Computed values

crystal  symmetry  system  method  result
cubic CmPt2  Fd-3m, cubic  uniaxially strained by +0.5% along [111]  r2SCAN  density of states within about 0.2 eV of the Fermi level 0.392 states/eV per atom; spin polarisation near the Fermi level 21.46 %; largest spin moment on one atom 6.588 μB
tetragonal SiGe7  P-4m2, tetragonal  uniaxially strained by +1.5% along [001]  AM05  energy relative to the unstrained cell 1.517 meV/atom; uniaxial stress, positive in tension 1.448 GPa